| formula | case | functional | remark | ΔBE of Hf 4f (reference: mean line inside monoclinic HfO2, defect absent) [eV] | initial-state Hf 4f binding-energy shift with respect to the mean peak position inside the monoclinic HfO2 without the defect [eV] | final-state term of ΔEB(Hf 4f) relative to the mean EB inside defect-free monoclinic HfO2 [eV] |
|---|---|---|---|---|---|---|
| monoclinic HfO2(001) on amorphous SiO2 | Hf atom (bonded to 1 H at 2.06 Å and 7 O at 2.08 to 2.48 Å; bonded to the added H; 4.0 Å into the monoclinic HfO2 from the interface) at interstitial H (charge -1; 4.2 Å into the monoclinic HfO2 from the interface) in a stack | PBEsol ΔSCF on HSE06 geometries | atoms' shifts narrowly missed their lab check; one small model of the interface; the frozen core made Hf's shifts 21% too large in test molecules | -0.23 | -0.15 | -0.08 |